{"formula": "Li4CuAlSe4", "sg": "I-42m", "xc": "r2SCANh", "enthalpy of formation [eV per atom]": -1.12}